## RbSbB2O6 [Pmn21]
DFT-r2SCAN results
n(B 2p) per atom summed over filled states: 1.1
DOS-weighted average of E − E_VBM over occupied B 2p states: -4.88 eV
n(O 2p) per atom summed over filled states: 5.0
DOS-weighted average of E − E_VBM over occupied O 2p states: -2.82 eV

## Mg15Ga [P-6m2]
DFT-r2SCAN results
DOS(E_F): 0.36 per eV per atom